Calculated properties

With r²SCAN on HSE06 geometries, we obtain for Al on Si's site next to interstitial F in 4H-SiC (space group P63mc) (4H polytype, charge -1, spin 1/2, on the hexagonal site of Si, about C1 symmetry, nucleus: Si with 4 C at 1.83 to 1.89 Å, 1.83 Å from the atom with the most spin, mean of 2 alike) (remark: this charge is never the stable one; the isotropic part lacks core polarization) a ²⁹Si isotropic hf coupling (A<sub>xx</sub> + A<sub>yy</sub> + A<sub>zz</sub>)/3 of 28.3 MHz and a ²⁹Si dipolar hyperfine coupling T (A∥ = a<sub>iso</sub> + 2T) of -1.11 MHz.